Simulation summary

* Nb6WRh (I4/mmm): r2SCAN+SOC density of states within about 0.4 eV of the Fermi level 0.742 states/eV per atom
* GeSi4C2 (Cm), silicon-site tin (site 5 of 8), sublattice concentration 1/24: LDA (remark: doubtful: it includes the strain energy of another functional's geometry) substitution energy 1.6 eV
* Lu5ScHf2N8 (Immm): r2SCAN volume 13 Å³ per atom
* (11-20)-oriented KErTe2 surface (R-3m), d_slab = 4.4 Å: BEEF-vdW electron affinity 5.1 eV
* (010)-oriented ScWO4 surface (Cmmm), d_slab = 6.9 Å: MS-PBEl density of states within about 0.2 eV of the Fermi level 0.563 states/eV per atom
* BaPbIn4O8 (P2/m): BEEF-vdW (remark: doubtful: it includes the strain energy of another functional's geometry) formation energy -1.6 eV per atom
* V10Ga6C (P-31m), vanadium-site tantalum (site 1 of 3), sublattice concentration 1/20: HSE06 density of states within about 0.4 eV of the Fermi level 0.488 states/eV per atom
* Zn3Ga2Ge3N8 (P-4), neutral vacant germanium site (site 2 of 2), 32 atoms/cell: r2SCAN mean outward shift of the defect site's first shell of neighbours 0.248 Å, largest shift of a host atom 0.252 Å
* Ga3AlP2Sb2 (R3m), (11-20) surface, 6.1 Å film: SevenNet-0 (machine-learned potential) surface energy 0.4 J/m²
* InGaZnO4 (R3m), gallium-site rhenium, sublattice concentration 1/4: r2SCAN+D3(BJ)-ATM calculated widest gap near the Fermi level 1.245 eV, calculated gap between filled and empty levels 0.000 eV [experimental value: undoped InGaZnO4 (R-3m): band gap 3.5 eV (single crystal)]
* Ir3Rh3Pt2Al8 (Fmm2): r2SCAN formation energy -1.1 eV per atom
* MgNi2AuN (P4/mmm): HSE06 elastic constant C33 280.4 GPa, elastic constant C44 44.62 GPa, Poisson's ratio (Hill average) 0.325
* TlCuMnSe2 (I-4m2), manganese-site indium, sublattice concentration 1/5: r2SCAN (remark: not the ground state) calculated gap between filled and empty levels 0.000 eV
* SrNiCu2 (R3m): PBEsol lowest optical phonon at the zone centre (negative if imaginary) 65.35 cm⁻¹
* MnNi3Ga (C2/c): r2SCAN calculated band gap 0.0 eV
* CoCu4 (R-3m): PET-OMat-S (machine-learned potential) shear modulus (Hill average) 56.68 GPa, Young's modulus (Hill average) 151.2 GPa, elastic constant C11 254.9 GPa, elastic constant C12 117.4 GPa, elastic constant C13 89.58 GPa, elastic constant C33 261.1 GPa